Simulation summary

DFT-r2SCAN run on SrMn4O8 [C2/m, no. 12] finished: largest site-resolved magnetic moment = 3.22 Bohr magnetons, saturation magnetic polarisation J_s = 0.00 T, energy change from FM to the most stable non-FM ordering = -16 meV per magnetic atom